Crystal  Space group  Case  Theory  Remark  Result
NiIrMnV  Pmmm  -  PET-OMat-S (machine-learned potential)  -  lowest optical phonon frequency at Γ (imaginary shown as negative) 141.7 cm^-1
ordered Sn0.375Si0.625  Pmm2  -  PET-OMAD-S (machine-learned potential)  -  lowest optical phonon frequency at Γ (imaginary shown as negative) 46.22 cm^-1
CoPt2Ni5  Cmmm  -  EAM (force field)  -  lowest optical phonon frequency at Γ (imaginary shown as negative) 70.50 cm^-1
Ga4Pt5Mn  P4/mmm  -  MACE-MPA-0 (machine-learned potential)  -  lowest optical phonon frequency at Γ (imaginary shown as negative) 29.85 cm^-1
ordered Ta0.5Nb0.5Mo  Pmmm  -3% equibiaxial strain in (010)  MACE-MPA-0 (machine-learned potential)  -  lowest optical phonon frequency at Γ (imaginary shown as negative) 152.4 cm^-1
CuRbSi2  P42/mmc  -  BEEF-vdW  -  lowest optical phonon frequency at Γ (imaginary shown as negative) -53.85 cm^-1
YGeTaO6  P42nm  -  PBEsol  -  lowest optical phonon frequency at Γ (imaginary shown as negative) 49.41 cm^-1; direction-averaged optical dielectric constant 4.797; polarization-averaged long-wavelength refractive index 2.190; optical anisotropy Δn (ne − no) 0.080
FeCdRbCsH6  P3m1  -  PET-OMat-S (machine-learned potential)  -  lowest optical phonon frequency at Γ (imaginary shown as negative) 53.66 cm^-1
Sr3Sb2P  P-62m  -  MACE-MPA-0 (machine-learned potential)  -  lowest optical phonon frequency at Γ (imaginary shown as negative) 61.39 cm^-1
Sn5Hf3C4S2O2  Pm  -  MACE-MPA-0 (machine-learned potential)  doubtful: it relaxed to a cell whose proportions differ from the given one's by over 8%  lowest optical phonon frequency at Γ (imaginary shown as negative) 29.23 cm^-1
Mn2Pt3Ni2  Cm  -  MACE-MPA-0 (machine-learned potential)  -  lowest optical phonon frequency at Γ (imaginary shown as negative) 66.11 cm^-1
P2S2Se  R-3m  -  rev-vdW-DF2  -  lowest optical phonon frequency at Γ (imaginary shown as negative) -168.0 cm^-1
AlBN2  P-4m2  +3% biaxial strain parallel to (110), zero out-of-plane strain  PBEsol  -  lowest optical phonon frequency at Γ (imaginary shown as negative) 228.7 cm^-1; direction-averaged optical dielectric constant 4.932; polarization-averaged long-wavelength refractive index 2.221
TaV4Mo  Cmmm  -  PBEsol  -  lowest optical phonon frequency at Γ (imaginary shown as negative) 137.9 cm^-1
CSe2  Pa-3  at 6 GPa  rVV10  -  lowest optical phonon frequency at Γ (imaginary shown as negative) 43.01 cm^-1
B2NP  -  two-dimensional structure, at the lattice parameters of B2NAs  SevenNet-0 (machine-learned potential)  -  lowest optical phonon frequency at Γ (imaginary shown as negative) -174.5 cm^-1
C14H14N4O6  P-1  -  r²SCAN+D3(BJ)  -  lowest optical phonon frequency at Γ (imaginary shown as negative) 47.06 cm^-1
Ca2HgO3  Immm  -  r²SCAN+D3(BJ)  -  lowest optical phonon frequency at Γ (imaginary shown as negative) 76.81 cm^-1; direction-averaged optical dielectric constant 5.242; polarization-averaged long-wavelength refractive index 2.290
NbZrSi2As2  P4mm  -  PBEsol  -  lowest optical phonon frequency at Γ (imaginary shown as negative) 110.7 cm^-1
Hf4Ba5Te13  I4/mmm  -  MACE-MPA-0 (machine-learned potential)  -  lowest optical phonon frequency at Γ (imaginary shown as negative) -42.26 cm^-1
Ni8W  I4/mmm  -  PBEsol  -  lowest optical phonon frequency at Γ (imaginary shown as negative) 151.8 cm^-1
PdLuLiGe  F-43m  -  optB86b-vdW  -  lowest optical phonon frequency at Γ (imaginary shown as negative) 143.9 cm^-1
AgCoW2Nb4  R-3m  -  MACE-MPA-0 (machine-learned potential)  -  lowest optical phonon frequency at Γ (imaginary shown as negative) 89.10 cm^-1
InGa2B3N6  P-62m  -  PET-OMat-S+D3(BJ) (machine-learned potential)  -  lowest optical phonon frequency at Γ (imaginary shown as negative) -416.7 cm^-1